Simulation summary

compound	system	theory	remark	result
a free-standing (001) film of 6 cation layers cut from polar orthorhombic (Pca21) HfO2	polar axis c, 1×2 cell, with 2 × (OH⁻ added on the positive face and H⁺ added on the negative face), doped with 1 Ba for Hf and 1 O vacancy per 52 Å² cell, dopants in the outermost cation layer at the polarization's positive face	r2SCAN+rVV10	this method missed its lab check; the doped film is only metastable with the dopants in the middle; includes a lasting rearrangement of the host with the dopants in the middle	segregation energy from the film's middle (negative if favorable) -2.502 eV per Ba
amorphous Al2O3 film surface carrying 7.2 fluorine atoms per nm²	reaction Al* + 3 F* + 2 NH3(g) → Al vacancy + AlF3(NH3)2(g) at a top Al atom (originally bonded to 2 O and 2 F), 1.11 nm² cell	r2SCAN+rVV10	not checked against measurements; one patch of a glass that a learned potential made; the surface is metastable, as it has a lower form	overall reaction energy per atom removed 0.48 eV
B2 CuSc	r2SCAN structure	PBEsol + Boltzmann transport with a constant mean free path	the same calculation in r2SCAN missed its lab check	ordinary low-field Hall coefficient RH at 295 K (negative for electrons) 0.585 ×10⁻¹⁰ m³/C
gallium replacing one host atom in the outermost plane of the molybdenum (111) surface	-	BEEF-vdW on rescaled rev-vdW-DF2 geometries	the same calculation in rev-vdW-DF2 missed its lab check on pure metals	ΔE_sub (Ga from GaH3(g) − 3/2 H2(g), Mo to Mo(s)) -2.80 eV; segregation energy E_seg with respect to the same type of site at a depth of 5.2 Å (negative if this site is favoured) -1.78 eV